Computed values

With r2SCAN meta-GGA, we obtain for an O atom (neighbours Zn at 1.86 Å (which has 4 O), Zn at 1.88 Å (3 O), Zn at 1.94 Å (4 O); 3.07 Å from the defect) at an O vacancy (charge +1; the missing O was bonded to 4 Zn; nearest metals Zn at 1.7 Å, Zn at 2.0 Å, Zn at 2.4 Å, Zn at 2.5 Å and Zn at 3.4 Å) in amorphous oxide of In and Zn in the atomic ratio 1:3 (remark: a learned potential made the glass; this form is never the stable one in HSE06) a local s spin magnetization inside the PAW sphere of 0.005 electrons and a p contribution to the atom's net spin in its projector augmented-wave (PAW) sphere of 0.058 electrons.
With LAK on r²SCAN geometries, we obtain for a Zn atom (bonded to 4 O; 3.76 Å from the defect) at interstitial H (charge -1; as H on metal; nearest metals Zn at 1.7 Å, Zn at 1.7 Å, Ga at 2.8 Å, Zn at 3.0 Å and In at 3.1 Å) in a-InGaZnO (In:Ga:Zn = 5:1:6) (remark: such values missed their lab check; a learned potential made the glass; usually not the lowest form at this charge) a ⁶⁷Zn C_Q of 25.7 MHz.
With r²SCAN+rVV10, we obtain for wz-AlN:In,La with 4.17% In and 4.17% La as percentages of all cation sites (relaxed lattice parameters and positions (zero stress), one Al44In2La2N48 SQS, no configurational averaging) (remark: this method missed its lab check) a piezoelectric coupling coefficient kt^2 of 6.3 %.
Calculations on the gas-phase dissociative ionization e⁻ + Mo(EtCp)(CO)2 → Mo(EtCp)(CO)⁺ + CO + 2 e⁻ with ωB97M-V//ωB97X-D3(BJ) (remark: not checked against measurements; far from the other functionals) yield a thermodynamic threshold energy at 0 K of 8.11 eV.
With HSE06 hybrid DFT, we obtain for platinum at a substitutional site paired with arsenic at a substitutional site in silicon (charge -1, spin 1, about C3v symmetry, nucleus: Si with 3 Si at 2.34 to 2.36 Å and 1 As at 2.37 Å, 3.88 Å from the atom with the most spin, mean of 3 alike) (remark: the ground state is unsure; sensitive to the k-mesh) a local spin population from Voronoi analysis of 0.022 electrons, an integrated s spin density inside the atomic PAW sphere of 0.002 electrons, a l = 1 component of the spin population in the atom's PAW sphere of 0.007 electrons and an atomic d spin population ρd (PAW sphere) of 0.001 electrons.
Calculations on the reaction CHCHCHCCH* → CHCHCHC* + CH* on Si-terminated CoSi2(111) with rev-vdW-DF2 (remark: the surface itself rearranges) yield a C···C distance in the TS, breaking bond of 2.02 Å, a magnitude of the imaginary vibrational wavenumber at the saddle point, slab kept rigid of 275 cm^-1, a net adsorbate charge at the transition state from Bader analysis of -3.04 e and a ZPE correction to the forward barrier of -0.07 eV.
With rev-vdW-DF2, we obtain for substitutional P on the Se site in freestanding 2H-MoSe2 monolayer (remark: not checked against measurements) a formation energy when neutral (from black P and solid Se) of 1.42 eV.
With r²SCAN with HSE06 band edges, we obtain for the titanium interstitial in ferroelectric lithium tantalate (R3c, no. 161) (remark: a lower state may be missing; the guest may have taken a host atom's site; less sure for a partly filled d or f shell; a charge may not be stable; the host's gap is unsure) a (3+/2+) defect level above the top of the valence band of 4.56 eV, a (3+/2+) defect level below the bottom of the conduction band of 0.87 eV, a (2+/+) defect level above the top of the valence band of 4.72 eV and a (2+/+) defect level below the bottom of the conduction band of 0.71 eV.